Simulation summary

- amorphous hydrogenated silicon carbide (a-SiC:H) containing 42 at.% hydrogen (Si<sub>40</sub>C<sub>44</sub>H<sub>60</sub> model), reaction Si-Si + HCl → Si-Cl + H-Si of one molecule with one Si-Si bond, at one 2.39 Å bond picked as typical, with the attacked Si bonded to 2 C and 2 Si, and the leaving Si to 1 H, 2 C and 1 Si at angles of 98°, 116° and 116° to the bond: transition-state theory on r2SCAN+rVV10 (remark: not checked against measurements; the glass is a bond-switching model; no tunnelling or back reaction) base-10 logarithm of the ZPE-inclusive rate prefactor in s⁻¹ at 25 °C 13.8, log₁₀ k (k in s⁻¹, from the reactant complex, 400 °C) 5.2, log10 of the reaction rate per bond in s⁻¹ at 400 °C, in equilibrium with the gas at 1 bar -3.6, base-10 logarithm of the ZPE-inclusive rate prefactor in s⁻¹ at 400 °C 13.1, log₁₀ k (k in s⁻¹, from the reactant complex, 900 °C) 8.4, log10 of the reaction rate per bond in s⁻¹ at 900 °C, in equilibrium with the gas at 1 bar 0.4
- hydrogenated amorphous silicon carbonitride (SiCN:H) with 39% H (modelled as Si36N22C28H54), reaction Si-CH3 + NH3 → Si-NH2 + CH4 of one molecule with one Si-CH3 bond, at one 1.85 Å bond picked for a low product, with the attacked Si bonded to 2 N and 2 C, and the leaving C to 3 H and 1 Si at angles of 108°, 110° and 114° to the bond: transition-state theory on r2SCAN+rVV10 (remark: not checked against measurements; the glass is a bond-switching model; no tunnelling or back reaction) base-10 logarithm of the ZPE-inclusive rate prefactor in s⁻¹ at 900 °C 12.1
- organosilica glass (SiCOH) with Si:CH3 = 3:1 (model composition Si<sub>30</sub>C<sub>10</sub>O<sub>55</sub>H<sub>30</sub>), reaction Si-CH3 + H2O → Si-OH + CH4 of one molecule with one Si-CH3 bond, at one 1.83 Å bond picked as typical, with the attacked Si bonded to O at 1.61, O at 1.63, O at 1.65 and C at 1.83 Å, and the leaving C to 3 H and 1 Si at angles of 110°, 111° and 112° to the bond: transition-state theory on r2SCAN+rVV10 (remark: not checked against measurements; the glass is a bond-switching model; no tunnelling or back reaction) base-10 logarithm of the ZPE-inclusive rate prefactor in s⁻¹ at 25 °C 12.8, log₁₀ k (k in s⁻¹, from the reactant complex, 400 °C) -4.3, log10 of the reaction rate per bond in s⁻¹ at 400 °C, in equilibrium with the gas at 1 bar -7.5, base-10 logarithm of the ZPE-inclusive rate prefactor in s⁻¹ at 400 °C 11.7, log₁₀ k (k in s⁻¹, from the reactant complex, 900 °C) 2.1, log10 of the reaction rate per bond in s⁻¹ at 900 °C, in equilibrium with the gas at 1 bar -2.0
- phosphosilicate glass (PSG) with P:Si = 1:8 (Si<sub>32</sub>P<sub>4</sub>O<sub>74</sub> model), reaction Si-O + H2O → Si-OH + H-O of one molecule with one Si-O bond, attack on Si bonded to 4 O, cleaving one typical 1.6 Å bond to O that bridges 2 Si at 161°: transition-state theory on r2SCAN+rVV10 (remark: not checked against measurements; the glass is a bond-switching model; no tunnelling or back reaction) base-10 logarithm of the ZPE-inclusive rate prefactor in s⁻¹ at 25 °C 10.9, log₁₀ k (k in s⁻¹, from the reactant complex, 400 °C) -2.7, log10 of the reaction rate per bond in s⁻¹ at 400 °C, in equilibrium with the gas at 1 bar -5.9, base-10 logarithm of the ZPE-inclusive rate prefactor in s⁻¹ at 400 °C 10.7, log₁₀ k (k in s⁻¹, from the reactant complex, 900 °C) 2.9, log10 of the reaction rate per bond in s⁻¹ at 900 °C, in equilibrium with the gas at 1 bar -1.2
- porous carbon-doped oxide (SiCOH) with a methyl-to-silicon ratio of 2:3 (Si<sub>27</sub>C<sub>18</sub>O<sub>45</sub>H<sub>54</sub> supercell), reaction Si-O + NH3 → Si-NH2 + H-O of one molecule with one Si-O bond, single site chosen for a low-energy transition state: bond length 1.64 Å, Si under attack with 3 O and 1 C neighbors, departing O with 2 Si neighbors and a bond angle of 131°: transition-state theory on r2SCAN+rVV10 (remark: not checked against measurements; the glass is a bond-switching model; no tunnelling or back reaction) base-10 logarithm of the ZPE-inclusive rate prefactor in s⁻¹ at 25 °C 11.0, log₁₀ k (k in s⁻¹, from the reactant complex, 400 °C) 1.1, log10 of the reaction rate per bond in s⁻¹ at 400 °C, in equilibrium with the gas at 1 bar -3.0, base-10 logarithm of the ZPE-inclusive rate prefactor in s⁻¹ at 400 °C 11.0, log₁₀ k (k in s⁻¹, from the reactant complex, 900 °C) 5.2, log10 of the reaction rate per bond in s⁻¹ at 900 °C, in equilibrium with the gas at 1 bar 0.5
- hydrogenated amorphous carbon (a-C:H) with 36% H (modelled as C96H54), reaction C=C + H2O → C(OH)-CH of one molecule with one C=C bond, at one 1.37 Å bond picked for a low product, with the attacked C bonded to 1 H and 2 C, and the double bond's other C to 3 C at angles of 108° and 127° to the bond: transition-state theory on r2SCAN+rVV10 (remark: not checked against measurements; the glass is a bond-switching model; no tunnelling or back reaction) base-10 logarithm of the ZPE-inclusive rate prefactor in s⁻¹ at 25 °C 10.7, log₁₀ k (k in s⁻¹, from the reactant complex, 400 °C) -10.5, log10 of the reaction rate per bond in s⁻¹ at 400 °C, in equilibrium with the gas at 1 bar -12.7, base-10 logarithm of the ZPE-inclusive rate prefactor in s⁻¹ at 400 °C 9.7, log₁₀ k (k in s⁻¹, from the reactant complex, 900 °C) -2.3, log10 of the reaction rate per bond in s⁻¹ at 900 °C, in equilibrium with the gas at 1 bar -5.3
- hydrogenated amorphous silicon carbon nitride (SiCN:H) with 21 at.% H (model composition Si<sub>46</sub>N<sub>32</sub>C<sub>26</sub>H<sub>28</sub>), reaction Si-N + HF → Si-F + H-N of one molecule with one Si-N bond, single bond of length 1.77 Å chosen for a low saddle-point energy, nearest neighbours 1 H and 3 N for the attacked Si and 3 Si for the leaving N, angles to the bond at the latter 113° and 116°: transition-state theory on r2SCAN+rVV10 (remark: not checked against measurements; the glass is a bond-switching model; no tunnelling or back reaction) base-10 logarithm of the ZPE-inclusive rate prefactor in s⁻¹ at 25 °C 11.5, base-10 logarithm of the ZPE-inclusive rate prefactor in s⁻¹ at 400 °C 12.0, base-10 logarithm of the ZPE-inclusive rate prefactor in s⁻¹ at 900 °C 12.1
- FSG dielectric (SiOF) with [F] = 7 at.% (Si<sub>36</sub>F<sub>8</sub>O<sub>68</sub>), reaction Si-O + H2O → Si-OH + H-O of one molecule with one Si-O bond, attack on Si bonded to 4 O, cleaving one typical 1.63 Å bond to O that bridges 2 Si at 130°: transition-state theory on r2SCAN+rVV10 (remark: not checked against measurements; the glass is a bond-switching model; no tunnelling or back reaction) base-10 logarithm of the ZPE-inclusive rate prefactor in s⁻¹ at 900 °C 13.2
- B/P co-doped amorphous silica (3 B and 2 P per 14 Si, Si<sub>28</sub>B<sub>6</sub>P<sub>4</sub>O<sub>75</sub> supercell), reaction P-O + H2 → P-H + H-O of one molecule with one P-O bond, attack on P with 4 O ligands, at one bond of length 1.58 Å selected for a low TS, leaving O attached to 1 P and 1 Si at 122° relative to the bond: transition-state theory on r2SCAN+rVV10 (remark: not checked against measurements; the glass is a bond-switching model; the highest of 3 saddles; the H passes by way of another atom; a higher saddle may lie on the way; no tunnelling or back reaction) base-10 logarithm of the ZPE-inclusive rate prefactor in s⁻¹ at 25 °C 10.2, log₁₀ k (k in s⁻¹, from the reactant complex, 400 °C) 2.6, log10 of the reaction rate per bond in s⁻¹ at 400 °C, in equilibrium with the gas at 1 bar -1.8, base-10 logarithm of the ZPE-inclusive rate prefactor in s⁻¹ at 400 °C 10.5, log₁₀ k (k in s⁻¹, from the reactant complex, 900 °C) 5.8, log10 of the reaction rate per bond in s⁻¹ at 900 °C, in equilibrium with the gas at 1 bar 1.6
- a-SiO<sub>2</sub> (normal density, bond-switching model), reaction Si-O + H2O → Si-OH + H-O of one molecule with one Si-O bond, for cleavage of one 1.62 Å bond selected for a low transition-state energy, where the attacked Si has 4 O neighbors and the departing O has 2 Si neighbors, with an Si–O–Si angle of 122°: transition-state theory on r2SCAN+rVV10 (remark: not checked against measurements; the glass is a bond-switching model; the attacked bond doesn't fully break; no tunnelling or back reaction) base-10 logarithm of the ZPE-inclusive rate prefactor in s⁻¹ at 900 °C 13.4
- amorphous organosilicate dielectric (SiCOH) with a CH<sub>2</sub> bridge fraction of 0.25 (model composition Si<sub>32</sub>C<sub>16</sub>O<sub>48</sub>H<sub>32</sub>), reaction Si-O + NH3 → Si-NH2 + H-O of one molecule with one Si-O bond, attack on Si bonded to 4 O, cleaving one typical 1.62 Å bond to O that bridges 2 Si at 144°: transition-state theory on r2SCAN+rVV10 (remark: not checked against measurements; the glass is a bond-switching model; no tunnelling or back reaction) base-10 logarithm of the ZPE-inclusive rate prefactor in s⁻¹ at 900 °C 11.1
- amorphous SiOCN with 11% H (modelled as Si40O40N18C10H14), reaction Si-C + NH3 → Si-NH2 + H-C of one molecule with one Si-C bond, at one 1.89 Å bond picked for a low transition state, with the attacked Si bonded to 2 O, 1 N and 1 C, and the leaving C to 2 H and 2 Si at angles of 101°, 111° and 118° to the bond: transition-state theory on r2SCAN+rVV10 (remark: not checked against measurements; the glass is a bond-switching model; no tunnelling or back reaction) base-10 logarithm of the ZPE-inclusive rate prefactor in s⁻¹ at 900 °C 11.8